Crystal	System	Method	Remark	Result
aqueous cleavage of the Sn-O bond of Sn(OH)3-OZn(OH)(H2O)2 (a cluster model of an oxide of In, Ga, Zn or Sn, such as IGZO or ITO) by HF	3 additional explicit waters, etchant concentration 1 mol/L, via initial coordination of the entering group to the metal	r²SCAN-D4/SMD//B3LYP-D4	this method missed its lab check; the change with temperature is unreliable; the metal has fewer neighbors than in many solids, so may react far more easily than its film; the metal may hold too few waters; ωB97M-V's barriers on metals are below measured ones; forms with a further bridge, which can be much lower, were left out	log10 of the per-bond transition state theory rate in s⁻¹ at 80 °C in 1 M etchant 3.6
aqueous oxidation of the Si-Si bond of SiH2(OH)-SiH2CH3 (a cluster model of carbon-doped silicon) by peracetic acid	3 extra explicit H2O, [etchant] = 1 M, multistep oxidation pathway	LC-ωPBE-D3(BJ)/SMD//B3LYP-D4	this method missed its lab check; the change with temperature is unreliable	log10 of the per-bond transition state theory rate in s⁻¹ at 80 °C in 1 M etchant -2.6
aqueous cleavage of the Hf-O bond of Hf(OH)3-OY(OH)2(H2O) (a cluster model of doped or mixed HfO2) by OH⁻	hydrolysis in 1 M etchant with 3 extra explicit solvent waters	PBE0-D3(BJ)/SMD//B3LYP-D4	this method missed its lab check; the change with temperature is unreliable; the metal has fewer neighbors than in many solids, so may react far more easily than its film; the metal may hold too few waters; ωB97M-V's barriers on metals are below measured ones; forms with a further bridge, which can be much lower, were left out	log10 of the per-bond transition state theory rate in s⁻¹ at 80 °C in 1 M etchant 4.3
Sn-N cleavage by aqueous OH⁻ etchant on surface-oxidized Sn nitride (surface cluster model Sn(OH)3-NHSn(OH)3)	hydrolysis in 1 M etchant with 3 extra explicit solvent waters	PBE0-D3(BJ)/SMD//B3LYP-D4	this method missed its lab check; the change with temperature is unreliable; the metal has fewer neighbors than in many solids, so may react far more easily than its film; the metal may hold too few waters; ωB97M-V's barriers on metals are below measured ones; forms with a further bridge, which can be much lower, were left out	log10 of the per-bond transition state theory rate in s⁻¹ at 80 °C in 1 M etchant 5.4
aqueous cleavage of the Si-N bond of Si(OH)3-NH2 (a cluster model of silicon nitride) by water (helped by NH4⁺)	3 extra explicit H2O, [etchant] = 1 M, associative pathway	r²SCAN-D4/SMD//B3LYP-D4	this method missed its lab check; the change with temperature is unreliable; ωB97M-V's Si-N barriers are far below those from measured etch rates	log10 of the per-bond transition state theory rate in s⁻¹ at 80 °C in 1 M etchant 8.0
the aqueous oxidation of the Ge-Si bond of GeH(GeH3)2-SiH3 (a cluster model of SiGe) by H2O2	3 further explicit waters, etchant at 1 mol/L, multistep oxidation	PBE0-D3(BJ)/SMD//B3LYP-D4	this method missed its lab check; the change with temperature is unreliable; ωB97M-V's barriers for Ge and SiGe are far above those from measured etch rates	log10 of the per-bond transition state theory rate in s⁻¹ at 80 °C in 1 M etchant -5.8
wet-etch step in which aqueous F⁻ breaks the Sc-N bond of the ScN cluster model Sc(OH)2(H2O)-NHSc(OH)2(H2O)	3 additional explicit waters, etchant concentration 1 mol/L, via initial coordination of the entering group to the metal	PBE0-D3(BJ)/SMD//B3LYP-D4	this method missed its lab check; the change with temperature is unreliable; the metal has fewer neighbors than in many solids, so may react far more easily than its film; the metal may hold too few waters; ωB97M-V's barriers on metals are below measured ones; forms with a further bridge, which can be much lower, were left out	log10 of the per-bond transition state theory rate in s⁻¹ at 80 °C in 1 M etchant 6.9
acid hydrolysis of the Ge–O bond in the GeO2 cluster model GeCl2(OH)-OGeH3 by aqueous H3O⁺	3 extra explicit H2O, [etchant] = 1 M, associative pathway	ωB97M-V/C-PCM//B3LYP-D4	this method missed its lab check; the change with temperature is unreliable	log10 of the per-bond transition state theory rate in s⁻¹ at 80 °C in 1 M etchant 1.6; log10 of the per-bond transition state theory rate in s⁻¹ at 160 °C in 1 M etchant 1.7
aqueous cleavage of the Si-Ge bond of Si(OSiH3)(GeH3)2-GeH3 (a cluster model of SiGe under its native oxide) by F⁻	3 extra explicit H2O, [etchant] = 1 M, associative pathway	LC-ωPBE-D3(BJ)/SMD//B3LYP-D4	this method missed its lab check; the change with temperature is unreliable; ωB97M-V's barriers for Ge and SiGe are far above those from measured etch rates	log10 of the per-bond transition state theory rate in s⁻¹ at 80 °C in 1 M etchant -0.7
aqueous cleavage of the Si-O bond of Si(OH)3-OH by HO2⁻ (keeping its O-O bond)	3 extra explicit H2O, [etchant] = 1 M, associative pathway	LC-ωPBE-D3(BJ)/SMD//B3LYP-D4	this method missed its lab check; the change with temperature is unreliable	log10 of the per-bond transition state theory rate in s⁻¹ at 80 °C in 1 M etchant 3.6
the aqueous cleavage of the Sn-O bond of Sn(OH)2F-OSn(OH)3 (a cluster model of SnO2) by HF with H3O⁺	3 further explicit waters, etchant at 1 mol/L, its parts already together, a path on which the metal first binds the new group	PBE0-D3(BJ)/SMD//B3LYP-D4	this method missed its lab check; the change with temperature is unreliable; the metal has fewer neighbors than in many solids, so may react far more easily than its film; the metal may hold too few waters; ωB97M-V's barriers on metals are below measured ones; forms with a further bridge, which can be much lower, were left out	log10 of the Eyring rate constant per bond (s⁻¹) at 80 °C and 1 M preassociated etchant 3.8
the aqueous cleavage of the Si-Si bond of Si(AsH2)(SiH3)(OH)-SiH3 (a cluster model of silicon with arsenic) by OH⁻	3 further explicit waters, etchant at 1 mol/L, associative path	ωB97M-V/C-PCM//B3LYP-D4	this method missed its lab check; the change with temperature is unreliable	log10 of the per-bond transition state theory rate in s⁻¹ at 80 °C in 1 M etchant 5.2
Si–O scission by OH⁻(aq) in Si(OH)3-OPO(OH)2 (PSG cluster model)	3 extra explicit H2O, [etchant] = 1 M, associative pathway	ωB97M-V/C-PCM//B3LYP-D4	this method missed its lab check; the change with temperature is unreliable	log10 of the per-bond transition state theory rate in s⁻¹ at 80 °C in 1 M etchant 6.0
aqueous cleavage of the Si-Si bond of SiH2-SiH2 in the ring SiH2(SiH2)3 (a cluster model of amorphous silicon) by F⁻	3 extra explicit H2O, [etchant] = 1 M, associative pathway	LC-ωPBE-D3(BJ)/SMD//B3LYP-D4	this method missed its lab check; the change with temperature is unreliable	log10 of the per-bond transition state theory rate in s⁻¹ at 80 °C in 1 M etchant 2.0
breaking of the Si-O bond in a cluster model of SiO2, Si(OH)2F-OSi(OH)3, on reaction with HF2⁻ in the aqueous phase	3 extra explicit H2O, [etchant] = 1 M, associative pathway	ωB97M-V/C-PCM//B3LYP-D4	this method missed its lab check; the change with temperature is unreliable	log10 of the per-bond transition state theory rate in s⁻¹ at 80 °C in 1 M etchant 6.7
breaking of the Si-Si bond by OH⁻ in aqueous solution (silicon below its native oxide modeled as the cluster Si(OSiH3)3-SiH3)	3 extra explicit H2O, [etchant] = 1 M, associative pathway	r²SCAN-D4/SMD//B3LYP-D4	this method missed its lab check; the change with temperature is unreliable	log10 of the per-bond transition state theory rate in s⁻¹ at 80 °C in 1 M etchant 5.6
Si–N bond rupture upon H3PO4 attack on the silicon nitride model compound Si(OH)3-NHSiF3 in aqueous media	3 extra explicit H2O, [etchant] = 1 M, associative pathway	ωB97M-V/C-PCM//B3LYP-D4	this method missed its lab check; the change with temperature is unreliable; ωB97M-V's Si-N barriers are far below those from measured etch rates	log10 of the per-bond transition state theory rate in s⁻¹ at 80 °C in 1 M etchant 0.0; log10 of the per-bond transition state theory rate in s⁻¹ at 160 °C in 1 M etchant 0.3
aqueous Si-O scission with HF as the etching species (SiF3-OSi(OH)F2 cluster for SiO2)	3 extra explicit H2O, [etchant] = 1 M, associative pathway	LC-ωPBE-D3(BJ)/SMD//B3LYP-D4	this method missed its lab check; the change with temperature is unreliable	log10 of the per-bond transition state theory rate in s⁻¹ at 80 °C in 1 M etchant 7.5
aqueous oxidation of the Si-H bond of Si(OSiH3)3-H (a cluster model of silicon's native oxide) by H2O2 with HCl	3 additional explicit water molecules, 1 M preassociated etchant, stepwise oxidation	r²SCAN-D4/SMD//B3LYP-D4	this method missed its lab check; the change with temperature is unreliable	log10 of the Eyring rate constant per bond (s⁻¹) at 80 °C and 1 M preassociated etchant -1.4
aqueous cleavage of the Si-N bond of Si(NHSiH3)3-NH2 (a cluster model of silicon nitride) by NH2OH (by its O)	3 extra explicit H2O, [etchant] = 1 M, associative pathway	PBE0-D3(BJ)/SMD//B3LYP-D4	this method missed its lab check; the change with temperature is unreliable; ωB97M-V's Si-N barriers are far below those from measured etch rates	log10 of the per-bond transition state theory rate in s⁻¹ at 80 °C in 1 M etchant 1.2
aqueous cleavage of the Ge-H bond of GeH(GeH3)2-H (a cluster model of germanium) by HF with H3O⁺	3 additional explicit water molecules, 1 M preassociated etchant, direct pathway without adduct formation	r²SCAN-D4/SMD//B3LYP-D4	this method missed its lab check; the change with temperature is unreliable; ωB97M-V's barriers for Ge and SiGe are far above those from measured etch rates	log10 of the Eyring rate constant per bond (s⁻¹) at 80 °C and 1 M preassociated etchant -6.5
rupture of the Si–N linkage of the SiF2-NH moiety in a ring-shaped silicon nitride model cluster, SiF2NH(SiH2NH)2, by HF in water	3 extra explicit H2O, [etchant] = 1 M, associative pathway	ωB97M-V/C-PCM//B3LYP-D4	this method missed its lab check; the change with temperature is unreliable; ωB97M-V's Si-N barriers are far below those from measured etch rates	log10 of the per-bond transition state theory rate in s⁻¹ at 80 °C in 1 M etchant 2.9
oxidation by aqueous ClO⁻ of the Ge–Ge bond in germanium modeled as a Ge(GeH3)(OH)2–GeH3 cluster	3 extra explicit H2O, [etchant] = 1 M, multistep oxidation pathway	PBE0-D3(BJ)/SMD//B3LYP-D4	this method missed its lab check; the change with temperature is unreliable; ωB97M-V's barriers for Ge and SiGe are far above those from measured etch rates	log10 of the per-bond transition state theory rate in s⁻¹ at 80 °C in 1 M etchant 0.5
the aqueous cleavage of the Si-Cl bond of Si(OH)3-Cl by acid hydrolysis with H3O⁺	3 further explicit waters, etchant at 1 mol/L, associative path	LC-ωPBE-D3(BJ)/SMD//B3LYP-D4	this method missed its lab check; the change with temperature is unreliable; probably too high, as the hydronium must stay beside the bond	log10 of the per-bond transition state theory rate in s⁻¹ at 80 °C in 1 M etchant 0.7; log10 of the per-bond transition state theory rate in s⁻¹ at 160 °C in 1 M etchant 1.0
bond-cleaving attack of F⁻ in water on the Ti–N bond of TiF3-NH2 (a model cluster for an oxidized Ti nitride surface)	3 additional explicit waters, etchant concentration 1 mol/L, via initial coordination of the entering group to the metal	LC-ωPBE-D3(BJ)/SMD//B3LYP-D4	this method missed its lab check; the change with temperature is unreliable; the metal has fewer neighbors than in many solids, so may react far more easily than its film; the metal may hold too few waters; ωB97M-V's barriers on metals are below measured ones	log10 of the per-bond transition state theory rate in s⁻¹ at 80 °C in 1 M etchant 7.2
attack by H2O2, with retention of its O–O bond, that ruptures the Ge–O bond of a Ge(OH)2F-OGe(OH)3 cluster representing GeO2 in aqueous medium	3 extra explicit H2O, [etchant] = 1 M, associative pathway	ωB97M-V/C-PCM//B3LYP-D4	this method missed its lab check; the change with temperature is unreliable	log10 of the per-bond transition state theory rate in s⁻¹ at 80 °C in 1 M etchant 5.4
Si–Si bond cleavage in the SiGeSn cluster model Si(SiH3)(SnH3)(OH)-SiH3 by OH⁻ in aqueous solution	3 extra explicit H2O, [etchant] = 1 M, associative pathway	PBE0-D3(BJ)/SMD//B3LYP-D4	this method missed its lab check; the change with temperature is unreliable	log10 of the per-bond transition state theory rate in s⁻¹ at 80 °C in 1 M etchant 4.2
aqueous reaction Si(NH2)2F-NHSiH3 + HF2⁻ (Si–N scission, SiN_x cluster model)	1 further explicit water, etchant at 1 mol/L, associative path	r²SCAN-D4/SMD//B3LYP-D4	this method missed its lab check; the change with temperature is unreliable; probably overstates the barrier, as another protonated group would leave first; with so few waters the separated reactants lie too high, so the etchant seems too reactive; ωB97M-V's Si-N barriers are far below those from measured etch rates	log10 of the per-bond transition state theory rate in s⁻¹ at 80 °C in 1 M etchant 6.1
H2SO4-aided reaction of Si(NHSiH3)3-NH2 (SiN cluster model) with liquid water to break the Si-N bond	extra explicit H2O: 3, etchant: 1 mol/L, preassociated, mechanism: associative	PBE0-D3(BJ)/SMD//B3LYP-D4	this method missed its lab check; the change with temperature is unreliable; ωB97M-V's Si-N barriers are far below those from measured etch rates	log10 of the Eyring rate constant per bond (s⁻¹) at 80 °C and 1 M preassociated etchant 6.3; log10 of the Eyring rate constant per bond (s⁻¹) at 160 °C and 1 M preassociated etchant 7.2
breaking of the Si-O bond in a cluster model of SiO2, Si(OH)2F-OSiH3, on reaction with OH⁻ in the aqueous phase	3 extra explicit H2O, [etchant] = 1 M, associative pathway	DLPNO-CCSD(T)/CBS//B3LYP-D4 plus ωB97M-V/SMD solvation	this method missed its lab check; the change with temperature is unreliable	log10 of the per-bond transition state theory rate in s⁻¹ at 80 °C in 1 M etchant 3.9
P–O scission by HF2⁻(aq) in PO(OH)2-OSi(OH)3 (PSG cluster model)	3 extra explicit H2O, [etchant] = 1 M, associative pathway	r²SCAN-D4/SMD//B3LYP-D4	this method missed its lab check; the change with temperature is unreliable	log10 of the per-bond transition state theory rate in s⁻¹ at 80 °C in 1 M etchant -3.4
aqueous oxidation of the Si-Si bond of SiH3-SiH3 (a cluster model of silicon) by peracetic acid with HF	3 extra explicit H2O, preassociated etchant at 1 mol/L, concerted oxidation	LC-ωPBE-D3(BJ)/SMD//B3LYP-D4	this method missed its lab check; the change with temperature is unreliable	log10 of the Eyring rate constant per bond (s⁻¹) at 80 °C and 1 M preassociated etchant -8.5